DFT results

r2SCAN run on RaNi12B6 (#63), (001) surface, no spin finished: surface energy per unit area = 2.02 J/m²
r2SCAN run on Pd5B (#63) finished: V/N = 13.6 Å^3/atom
the study of a defect (r²SCAN+rVV10, against HSE06's band edges, with one trapped carrier's self-interaction removed) run on InAlS3 (#186), substitutional P impurity at the S site (P_S) finished: defect formation energy for a midgap Fermi level, minimized over the allowed atomic chemical potentials = 0.84 eV, photon energy at the acceptor emission maximum = 1.28 eV, classical capture barrier = 0.78 eV
r2SCAN run on NbCu4Al8 (#139), H interstitial defect (H_i) finished: single-atom hydrogen binding energy in the host = -0.76 eV, effective volume of one added hydrogen atom = 3.0 Å3, change in total magnetic moment of the cell on adding one H atom = 0.00 μB
r2SCAN run on TaWSi4 (C2/m) finished: density = 9.48 g/cm3, energy relative to competing phases = 38 meV per atom, cohesive energy of the solid = 6.11 eV per atom, electronic DOS g(EF) = 0.23 per eV per atom
r²SCAN+rVV10 run on Ti2Rh (I4/mmm), (110) surface finished: surface energy per unit area = 2.56 J/m²
r²SCAN+rVV10 run on Fe2PdSb2Te4 (#14) finished: density = 7.78 g/cm3, energy relative to competing phases = 96 meV per atom, cohesive energy of the solid = 3.43 eV per atom, electronic DOS g(EF) = 0.54 per eV per atom
r²SCAN+rVV10 run on CaBiO2Cl (#11) finished: V/N = 19.4 Å^3/atom
r2SCAN run on PbTaF7 (#2) finished: V/N = 14.2 Å^3/atom
r2SCAN run on BaTb2PdO5 (#127) (remark: 4f levels left out) finished: computed direct band gap = 2.64 eV
r²SCAN+rVV10 run on KSnCl3 (potassium tin trichloride) (#19) finished: density = 3.09 g/cm3, energy relative to competing phases = -3 meV per atom, cohesive energy of the solid = 3.34 eV per atom
r2SCAN run on Zr3Nb2GaSi3 (#193), (10-10) surface finished: surface energy per unit area = 1.96 J/m²
HSE06 run on PbF4 (lead(IV) fluoride) (#139) finished: computed direct band gap = 4.03 eV
HSE06 run on Tl3IBr2 (P4/mmm) finished: computed direct band gap = 2.45 eV
HSE06 run on In2O(PO4) (#2) finished: computed VBM–CBM gap = 3.45 eV
r2SCAN run on ZnAl2Rh2O7 (#2), (10-1) surface finished: surface energy per unit area = 1.36 J/m²